First-principles data

Formula, Space group, Case, Functional, ΔH_sol(Ni on Si site) [eV], ΔH_sol(Ni on Si site) at saturation [eV], Misfit volume of substitutional nickel on the silicon sublattice [Å^3]
Nb5Si3, P63/mcm, dilute Ni solute, DFT-PBEsol, 0.07, 0.79, -1.2